When PbLu5Y6O18 (space group P1) is calculated with r2SCAN, the V/N is 14.6 Å³ per atom. When a Zr5C3N2(10-110) slab (space group R-3m) is calculated with the study of adsorption in BEEF-vdW (on RPBE's structures), the BEEF-vdW error estimate for E_ads(H) is 0.09 eV, the BEEF-vdW error estimate for E_ads(N) is 0.14 eV and the spread of the difference between the H* and N* binding energies across the BEEF-vdW ensemble is 0.11 eV. When interstitial Pt in CsScPt3 (space group P-3m1) is calculated with r2SCAN+rVV10, the interstitial platinum binding energy is 0.19 eV, the volume occupied by a single inserted Pt atom is -57.7 Å³ and the change in total magnetization of the cell upon insertion of one Pt atom is 0.00 μ_B. We ran r2SCAN on Ag2BiCuAl4O12 (space group P-1) and found that its ρ is 6.70 g/cm^3, its formation energy ΔEcp relative to the most competing phases is 129 meV per atom and its atomisation energy per atom is 4.84 eV/atom. We ran r2SCAN on Rb3MnCr4Sb2O14 (space group P-1) and found that its total magnetic moment per atom is 0.00 Bohr magnetons per atom. We ran r2SCAN on TlLaO2 (space group R-3m) and found that its K0 is 78 GPa. When La3O4 (space group P-3m1) is calculated with r2SCAN, the V/N is 18.4 Å³ per atom. When a GdCu5In(01-12) slab (space group R-3m) is calculated with r2SCAN, the specific surface energy is 1.46 J/m2. When LuTiO3 (space group R-3) is calculated with HSE06, the calculated minimum direct band gap is 2.61 eV. When Sr7LuMn8Se8O48 (space group P1) is calculated with r2SCAN+U (remark: the magnetic order is undecided), the maximum local moment m_max is 3.28 μ_B, the magnetization is 0.01 T and the energy of the lowest non-ferromagnetic order relative to the ferromagnetic state is -1 meV per magnetic atom. When a H interstitial (H_i) in Sc4Mg23 (space group F-43m) is calculated with r2SCAN (remark: in a cell of 27 atoms), the interstitial hydrogen binding energy is 0.96 eV and the volume occupied by a single inserted H atom is 1.6 Å³. When ScInS2 (space group R-3m) is calculated with r2SCAN+rVV10, the ρ is 4.17 g/cm^3 and the atomisation energy per atom is 4.77 eV/atom. We ran r2SCAN on a BaIr2P2(10-11) slab (space group P3221) (remark: may be polar) and found that its specific surface energy is 1.18 J/m2. We ran r2SCAN on a NbCoSi(210) slab (space group Pnma) (no spin) and found that its specific surface energy is 2.68 J/m2. When ZnRe2N4 (space group Imm2) is calculated with r2SCAN, the ρ is 9.66 g/cm^3, the formation energy ΔEcp relative to the most competing phases is 105 meV per atom and the atomisation energy per atom is 5.19 eV/atom. When K3SbO4 (space group P2/c) is calculated with r2SCAN+rVV10, the formation energy from the elements is -1.76 eV/atom. We ran r2SCAN+rVV10 on Ti4Au3TlC2 (space group P-6m2) and found that its formation energy from the elements is -0.61 eV/atom. We ran r2SCAN on Zr4Mn3Fe3Ni2 (space group P-6m2) and found that its total magnetic moment per atom is 1.13 Bohr magnetons per atom. We ran HSE06 on KTaTeO6 (space group Imma) and found that its formation energy from the elements is -1.98 eV/atom. We ran r2SCAN+rVV10 on SnI2 (space group P-3m1) and found that its ρ is 5.07 g/cm^3, its formation energy ΔEcp relative to the most competing phases is -187 meV per atom and its atomisation energy per atom is 2.65 eV/atom. When SnI2 (C2/m) is measured, the density is 5.21 g/cm³ (288 to 298 K) and the cohesive energy is 2.27 eV per atom (heats of formation). We ran r2SCAN+rVV10 on a CsYCdSe3(130) slab (space group Cmcm) and found that its specific surface energy is 0.43 J/m2. When a HgGa2Se2(0001) slab (space group R-3m) is calculated with r2SCAN+rVV10, the specific surface energy is 0.16 J/m2. We ran r2SCAN on bixbyite-type Bi2O3 and found that its ρ is 9.02 g/cm^3, its formation energy ΔEcp relative to the most competing phases is 114 meV per atom and its atomisation energy per atom is 3.79 eV/atom. As measured, Bi2O3 (monoclinic, P21/c) has a cohesive energy of 3.573 eV per atom (0 K). As measured, Bi2O3 (α, P21/c) has a density of 9.2 g/cm³ (directly measured density). We ran HSE06 on GaAlN2 (space group P3m1) and found that its formation energy from the elements is -1.03 eV/atom. We ran r2SCAN on a HfSb2O5(001) slab (space group Pbcn) and found that its specific surface energy is 0.41 J/m2. When 3R-TaS2 is calculated with rev-vdW-DF2, the total magnetic moment per atom is 0.00 Bohr magnetons per atom. When a CrVO4-type VPO4(001) slab (space group Cmcm) is calculated with r2SCAN, the specific surface energy is 1.10 J/m2. When Ba5W4O15 (space group P63/mmc) is calculated with r2SCAN, the V/N is 14.1 Å³ per atom. When a Li3Sr2Bi(11-26) slab (space group R-3m) is calculated with r2SCAN+rVV10, the specific surface energy is 0.49 J/m2. We ran r2SCAN+rVV10 on the (101) surface of AcHfPS2 (space group Pnma) and found that its specific surface energy is 0.95 J/m2. We ran r2SCAN on Ga4Ir5SiO20 (space group Cmmm) and found that its formation energy from the elements is -1.41 eV/atom. We ran r2SCAN on ScRh3Ge2 (space group P6mm) and found that its V/N is 16.4 Å³ per atom.